{"formula": "gaseous HfCl2(NHMe)", "case": "name: dichloro(methylamido)hafnium", "xc": "ωB97M-V//ωB97X-D3(BJ)", "remark": "not checked against measurements", "adiabatic ionization energy [eV]": 6.91}
{"formula": "gaseous Ge(SiCl3)Cl3", "case": "name: trichloro(trichlorosilyl)germane", "xc": "r2SCAN-D4//ωB97X-D3(BJ)", "remark": "not checked against measurements", "adiabatic ionization energy [eV]": 9.67, "vertical electron affinity [eV]": 0.54, "adiabatic electron affinity [eV]": 1.96, "anion vertical detachment energy [eV]": 3.64}